First-principles data

| crystal | symmetry | case | method | remark | ΔE_f [eV atom⁻¹] | experimental value |
|---|---|---|---|---|---|---|
| TaW | Cmmm | - | r2SCAN | - | -0.1 | - |
| Ti5Nb | Pmm2 | - | PBE | doubtful: it includes the strain energy of another functional's geometry | 0.0 | - |
| Ba2ZrVS6 | P-3m1 | - | PBE | - | -1.6 | - |
| cubic perovskite lead metastannate | - | - | LDA | - | -1.7 | - |
| Y6ScInN8 | C2/m | - | LDA | doubtful: it includes the strain energy of another functional's geometry | -2.1 | - |
| KBiO2 | R-3m | - | LDA | - | -1.5 | - |
| ordered Sn1.5Ge0.5C | C2221 | - | PBE | - | 0.7 | - |
| Pt4GeSi3 | P21 | - | optB88-vdW | - | -0.5 | - |
| Si5C4Ge | R3m | - | LDA | doubtful: it includes the strain energy of another functional's geometry | 0.0 | - |
| AuIn2Sb2 | P-1 | - | PET-OMAD-S (machine-learned potential) | - | -0.1 | - |
| LiCaZn2 | F-43m | - | r2SCAN | doubtful: it includes the strain energy of another functional's geometry | -0.1 | - |
| TaSi4C5 | Imm2 | - | AM05 | doubtful: it includes the strain energy of another functional's geometry | 0.0 | - |
| In3NPSb | P3m1 | - | revPBE+D3(BJ) | - | 0.2 | - |
| cubic lead hafnate | - | starting from the Pm-3m structure | PBE | - | -2.5 | - |
| CuGe2 | I4/mcm | initial symmetry I4/mcm | PBE | doubtful: it includes the strain energy of another functional's geometry | 0.2 | - |
| Fe4PtNi3 | Cmmm | - | MACE-MPA-0 (machine-learned potential) | - | -0.1 | - |
| YOs4Sb12 | Im-3 | - | r2SCAN+D3(BJ) | - | -0.2 | - |
| ordered Sn0.125Ge0.125Si0.75 | Pm | - | LDA | - | 0.1 | - |
| Mn3PtPdNi | Pmm2 | - | PET-OMat-S (machine-learned potential) | not the ground state | -0.2 | - |
| AlB5Sb6 | Amm2 | - | PBE+D3(BJ) | - | 0.9 | - |
| Ga2PCl | P3m1 | - | MACE-MPA-0 (machine-learned potential) | doubtful: it includes the strain energy of another functional's geometry | -0.3 | - |
| hafnia | Pca21 | - | LDA | doubtful: it includes the strain energy of another functional's geometry | -3.9 | HfO2 (phase not stated): formation enthalpy = -3.94 eV/atom (298 K) |
| LaScAl2O6 | Fm-3m | - | r2SCAN | - | -3.4 | - |
| FeCoNi2 | Fm-3m | - | PBE | doubtful: it includes the strain energy of another functional's geometry | 0.1 | - |
| Al2B2N3Sb | Amm2 | - | PBEsol | - | -0.3 | - |
| Sn2CS | P63/mmc | - | r2SCAN | - | 0.5 | - |
| Ta2V2Ni2B | I-4m2 | - | PBE | - | -0.2 | - |
| PtCoSe2 | R-3m | - | rSCAN | doubtful: it includes the strain energy of another functional's geometry | -0.1 | - |
| La5Cr3P | P63/mcm | - | PBE | - | 0.1 | - |
| K2TiWO6 | R3m | - | PBE | - | -2.4 | - |
| Lu2GaAlO6 | R3 | - | r2SCAN | - | -3.1 | - |
| Sc2Ni2N3Cl3 | P-6m2 | - | PBE | - | -0.6 | - |